First-principles data

| Crystal | Method | Remark | Energy of Co in the substitutional position above its ground-state configuration there [eV] | Excess energy of the Co_Ir–V_Ir defect complex over the most favorable Co state there [eV] |
|---|---|---|---|---|
| cobalt volume diffusion in crystalline fcc iridium | RPBE | the same calculation in r2SCAN missed its lab check | 0.00 | 1.58 |